DFT results

triclinic C₁₅H₁₅N₃O₅Zn (space group P1̄) | r2SCAN+rVV10 | hole mass (at 3° from [10−1]): 2.0 m_e | hole mass (at 21° from [1−10]): 14 m_e | hole mass (at 14° from [110]): 44 m_e
orthorhombic Cs₂ZnS₂ (space group Ibam) | r2SCAN+rVV10 | hole mass (along c): 1.7 m_e | hole mass (along a): 2.6 m_e | hole mass (along b): 16 m_e
CsLaNiBr6 (space group P312) | r2SCAN+U+rVV10 | hole mass (in the ab plane): 6.3 m_e | hole mass (along c): 12 m_e
monoclinic Y₂Au₅F₂₁ (space group P2/c) | DFT-r2SCAN | hole mass (at 6° from [10−1]): 16 m_e | hole mass (along b): 28 m_e
monoclinic C₁₈H₁₃BrO₂S (space group P2₁) | r2SCAN+rVV10 | hole mass (along a): 4.9 m_e
tetragonal Li₂RaGeS₄ (space group I4̄2m) | DFT-r2SCAN | hole mass (in the ab plane): 1.2 m_e | hole mass (along c): 1.4 m_e
NaInBr4 (space group P212121) | r2SCAN+rVV10 | hole mass (along a): 2.6 m_e | hole mass (along b): 13 m_e | hole mass (along c): 14 m_e
trigonal Mg₂AtBr₃ (space group P3̄m1) | r2SCAN+rVV10 | hole mass (in the ab plane): 1.1 m_e | hole mass (along c): 13 m_e
monoclinic Sr₃SnN (space group C2/m) | r2SCAN+rVV10 | hole mass (along b): 0.30 m_e | hole mass (at 14° from c): 0.56 m_e | hole mass (at 14° from the normal to the bc plane): 1.0 m_e
orthorhombic CaSb₃F₁₅ (space group P2₁2₁2₁) | DFT-r2SCAN | hole mass (along b): 4.9 m_e | hole mass (along c): 19 m_e | hole mass (along a): 23 m_e
rhombohedral RbSmS₂ (space group R3̄m) | r2SCAN+rVV10 | hole mass (in the ab plane): 0.65 m_e | hole mass (along c): 4.0 m_e
monoclinic KCdB₃O₆ (space group C2/c) | DFT-r2SCAN | hole mass (at 28° from [101]): 1.4 m_e | hole mass (along b): 7.2 m_e | hole mass (at 3° from [10−1]): 10 m_e
FeB2 (space group Pnma) | DFT-r2SCAN | hole mass (along a): 0.76 m_e | hole mass (along c): 0.91 m_e | hole mass (along b): 1.3 m_e
monoclinic K₃Tb₂ScS₆ (space group C2/m) | r2SCAN+rVV10 | hole mass (along a): 0.60 m_e | hole mass (along b): 0.60 m_e | hole mass (normal to the ab plane): 3.9 m_e
orthorhombic BaLaAuS₃ (space group Pnma) | r2SCAN+rVV10 | hole mass (along b): 0.53 m_e | hole mass (along a): 1.5 m_e | hole mass (along c): 1.8 m_e
monoclinic MgSn(SO₄)₂ (space group C2/m) | DFT-r2SCAN | hole mass (at 8° from c): 1.6 m_e | hole mass (along b): 1.7 m_e | hole mass (at 8° from the normal to the bc plane): 8.1 m_e
C5H8O3S (space group P-1) | r2SCAN+rVV10 | hole mass (at 2° from b): 5.2 m_e | hole mass (at 25° from the normal to the bc plane): 13 m_e
SrZnPBr (space group R-3m) | r2SCAN+rVV10 | hole mass (in the ab plane): 0.60 m_e
olivine NaYGeO₄ | DFT-r2SCAN | hole mass (along b): 1.5 m_e | hole mass (along c): 4.8 m_e
orthorhombic KCuPuTe₃ (space group Cmcm) | r2SCAN+rVV10 | hole mass (along c): 1.4 m_e | hole mass (along a): 1.7 m_e
TlS2O6F2 (space group P-3) | r2SCAN+rVV10 | hole mass (in the ab plane): 8.1 m_e
monoclinic C₁₈H₁₀N₂O₂S₂ (space group Cc) | r2SCAN+rVV10 | hole mass (along c): 3.3 m_e
lindgrenite (Cu₃Mo₂O₈(OH)₂) | DFT-r2SCAN | hole mass (at 20° from c): 4.1 m_e | hole mass (at 20° from the normal to the bc plane): 11 m_e | hole mass (along b): 37 m_e
monoclinic Bi₄O₃(BO₃)₂ (space group P2₁/c) | DFT-r2SCAN | hole mass (at 6° from the normal to the bc plane): 4.1 m_e | hole mass (at 6° from c): 5.5 m_e | hole mass (along b): 8.6 m_e